Calculated properties

## CH3N(CH)CH3* + O* → CH3N(C)CH3* + OH* on Ru(0001)
rev-vdW-DF2 results
remark: not checked against measurements
ΔE_rxn (species adsorbed separately): 0.07 eV

## bare Cu(111) slab, reaction AlMe3 → AlMe2* + Me* (AlMe3 = trimethylaluminium) at a full inhibitor layer of acetic acid (bound by AcOH → C2H3O2* + ½ H2; 6.7 per nm²), less one molecule per cell,, cell footprint 1.48 nm²
optB88-vdW//r2SCAN+rVV10 results
remark: not checked against measurements; the inhibitors move aside, over an unknown barrier
adsorbed-product state energy with respect to the isolated reactants: -1.92 eV

## CH2NC* dissociation into CH2* + CN* on the nitrogen-terminated (10-11) surface of ε-TaN
r2SCAN+rVV10//rev-vdW-DF2 results
remark: not checked against measurements
ΔE_rxn (species adsorbed separately): -0.98 eV

## bare Mo(110) slab, reaction MoCl5 → MoCl4* + Cl* at a full inhibitor layer of benzaldehyde (bound by benzaldehyde → C7H5O* + ½ H2; 2.0 per nm²), cell footprint 1.54 nm²
rev-vdW-DF2//r2SCAN+rVV10 results
remark: not checked against measurements; other bonds change too; the inhibitors move aside, over an unknown barrier
adsorbed-product state energy with respect to the isolated reactants: -4.94 eV